Calculations on Al$_{2}$MgGeN$_{4}$ in I$\bar{4}$2m with GW (G0W0 from r²SCAN) yield a calculated E$_{gap}$ of 5.37 eV. Calculations on OsCr$_{2}$TlO$_{8}$ in Cmmm with r²SCAN+U yield a resistivity–mean free path product along the worst axis of 85.2 ×10⁻¹⁶ Ω m². With r²SCAN, we obtain for In$_{3}$TiSc$_{2}$ in Cmmm an average Bader charge of Sc of 1.24 e, an average Bader charge of Ti of 0.86 e and an average Bader charge of In of -1.11 e. With r²SCAN, we obtain for Ca$_{3}$TlCs$_{4}$F$_{12}$ in Im$\bar{3}$m a calculated E$_{gap}$ of 0.56 eV. Calculations on RbPbInTe3 in Cmcm with r²SCAN+rVV10 yield an electric field gradient V$_{zz}$ at In of -9.53 ×10²¹ V/m², an indium electric field gradient (EFG) asymmetry parameter of 0.53, an absolute value of eQV_zz/h at the indium nucleus of 178 MHz and a maximum indium nuclear quadrupole resonance (NQR) frequency of 29.0 MHz. With r²SCAN, we obtain for TbKO$_{2}$ in R$\bar{3}$m a shortest Tb–O bond length of 2.32 Å and a shortest K–O bond length of 2.79 Å. With r²SCAN+U shifted to the HSE06 gap, we obtain for VTl$_{2}$KF$_{6}$ in P2$_{1}$/c a refractive index in the long-wavelength limit of 1.66, an ε$_{∞}$ of 2.74, an index of refraction at 589 nm of 1.68, an optical birefringence (λ → ∞) of 0.015, a Δn at 589 nm of 0.016 and an Abbe number of 46. Calculations on C$_{11}$H$_{9}$F$_{3}$N$_{4}$O$_{2}$ in P$\bar{1}$ with r²SCAN+rVV10 shifted to the HSE06 gap yield a calculated absorption threshold measured from the band-gap energy of 0.08 eV, a direct absorption edge (α = 10 μm⁻¹) of 2.53 eV, a direct optical absorption coefficient α at λ = 589 nm of 0.00 per μm and a photovoltaic efficiency limit of a 0.5 μm film from direct optical transitions of 8.1 %.